Computed values

1. Zr₇C₃N₄ (C2/m): PBEsol mean density of states in a window of roughly ±0.4 eV centred on EF 0.259 states/eV per atom
2. Ta₂SnSe₄ (Cm), neutral Ta-on-Se antisite defect (3-fold site), periodic cell with 35 atoms: PBEsol mean density of states in a window of roughly ±0.4 eV centred on EF 0.321 states/eV per atom